Calculated properties

crystal, symmetry, system, theory, Seebeck coefficient at 600 K and a carrier concentration of 1e+18 cm⁻³ [uV/K], Seebeck coefficient at 600 K and a carrier concentration of 1e+19 cm⁻³ [uV/K], Seebeck coefficient at 600 K and a carrier concentration of 1e+20 cm⁻³ [uV/K]
Cs₂BeF₄, "Pnma, No. 62", electrons in the conduction band, HSE06 + SOC, -482, -287, -116